Simulation summary

Formula; Case; Theory; Remark; Infrared intensity (per cell, field normal to the surface) [km/mol]
α-cristobalite SiO2(101) with 4.9 single silanols per nm²; band of the Hf-O stretch of OH bonded to Hf (one mode per cell) at the reacting site after the step O-Hf(NEtMe)(OH)2* + H2O → O-Hf(OH)3* + HNEtMe (earlier: Hf(NEtMe)4 binds at O-H and loses NEtMe as HNEtMe, then H2O replaces the grafted group's NEtMe with OH, releasing HNEtMe (twice)), 1.6 nm² cell; GGA-PBEsol; "not checked against measurements; the product may have lower forms"; 68